Q: What does rev-vdW-DF2 give for the reaction SiH₃CH₃* → CH₃* + SiH₃* on Si-terminated CoSi₂(111) precovered with 6.3 CH₂CHCH₂ per nm² (slab area 1.12 × 10⁻¹⁴ cm² per cell) (remark: the barrier may be too high, as the path starts above the reactants' lowest state; a structure isn't fully relaxed; the surface itself rearranges; the layer rearranges into a higher form than its reference, and a lower one may exist; the search may have missed a lower arrangement of the layer; the barrier may be too low, as DFT didn't follow the whole path)?
A: The C-Si distance in the transition state (breaking bond) is 2.71 Å, the magnitude of the transition state's imaginary frequency (rigid slab) is 249 cm-1, the net Bader charge on the adsorbate in the transition state is -0.32 e and the zero-point correction to the forward barrier is -0.05 eV.

Q: What does rev-vdW-DF2 give for the reaction SiCH3* → CH3* + Si* on Si-terminated IrSi(011) (axes b < a < c) precovered with 12.7 Si per nm² (slab area 1.57 × 10⁻¹⁴ cm² per cell)?
A: The C-Si distance in the transition state (breaking bond) is 2.19 Å, the magnitude of the transition state's imaginary frequency (rigid slab) is 226 cm-1, the net Bader charge on the adsorbate in the transition state is -0.14 e and the zero-point correction to the forward barrier is -0.06 eV.